Calculated properties

tetragonal WRh2Al (P4/mmm) by HSE06 -> bulk elastic modulus 273 GPa
Hg6S5Se (R3m) by PBEsol -> bulk elastic modulus 58 GPa
tetragonal CdCo3Al2 (P4/mmm) by PET-OMat-S (machine-learned potential) -> bulk elastic modulus 146 GPa
hexagonal Mg2CdBN3 (P63/mmc) by PET-OMat-S (machine-learned potential) -> bulk elastic modulus 95 GPa
hexagonal MoCu2 (P6/mmm) by PBEsol -> bulk elastic modulus 212 GPa
Sr3AsCl3 (Pm-3m) by PBEsol -> bulk elastic modulus 35 GPa
trigonal Fe9Al2Zn (P-3m1) by PBEsol -> bulk elastic modulus 170 GPa
Rh2Ni2Mg3In (Fmmm) by HSE06 -> bulk elastic modulus 125 GPa
tetragonal ScPtCd (I4mm) by PBEsol -> bulk elastic modulus 119 GPa
ZnInAlSe4 (I-4) by PET-OMAD-S (machine-learned potential) -> bulk elastic modulus 36 GPa
Pb3CdS4 (Pmmm) by SevenNet-l3i5 (machine-learned potential) -> bulk elastic modulus 58 GPa
tetragonal TiNbMoGa (P4mm) by HSE06 -> bulk elastic modulus 175 GPa
tetragonal Ba4MgSn (P4/mmm) by SevenNet-0 (machine-learned potential) -> bulk elastic modulus 17 GPa
ZrTiPdPtSi2 (I212121) by PET-OMat-S (machine-learned potential) -> bulk elastic modulus 144 GPa
trigonal Co2In3 (P-3m1) by PBEsol -> bulk elastic modulus 115 GPa
orthorhombic LaYCu2 (Amm2) by PBEsol -> bulk elastic modulus 62 GPa
Ti6AlSn (P4/mmm) by PBEsol -> bulk elastic modulus 121 GPa
hexagonal BaZnOSe (P63mc) by PBEsol -> bulk elastic modulus 56 GPa
Ca2Au (I4/mmm) by SevenNet-0 (machine-learned potential) -> bulk elastic modulus 28 GPa
rhombohedral Al5AsSb4 (R3m) by PET-MAD-S 1.6 (machine-learned potential) -> bulk elastic modulus 54 GPa
tetragonal AgMg2BO4 (I-42m) by PBEsol -> bulk elastic modulus 144 GPa
tetragonal Ti2ZnIn (P4/mmm) by HSE06 -> bulk elastic modulus 110 GPa
hexagonal CaNiCu4 (P-6m2) by SevenNet-0 (machine-learned potential) -> bulk elastic modulus 102 GPa
trigonal Ba2H3Cl (P-3m1) by PBEsol -> bulk elastic modulus 36 GPa
hexagonal HfZrTiN3 (P-6m2) by PET-MAD-S 1.6 (machine-learned potential) -> bulk elastic modulus 242 GPa
tetragonal Rh2ZnGe (P4/mmm) by PET-MAD-S 1.6 (machine-learned potential) -> bulk elastic modulus 168 GPa
rhombohedral InAl4P3N2 (R3m) by PBEsol -> bulk elastic modulus 98 GPa
rhombohedral MgHgS2 (R-3m) by PET-OMAD-S+D3(BJ) (machine-learned potential) -> bulk elastic modulus 50 GPa
trigonal In2Al4AsSb5 (P3m1) by PBEsol -> bulk elastic modulus 51 GPa
Na2PbHgCl6 (R3) by PET-MAD-S 1.6 (machine-learned potential) -> bulk elastic modulus 27 GPa
tetragonal Nb3Pt2 (I4/mmm) by PBEsol -> bulk elastic modulus 239 GPa
tetragonal BaAuMg2Si (I4mm) by PBEsol -> bulk elastic modulus 55 GPa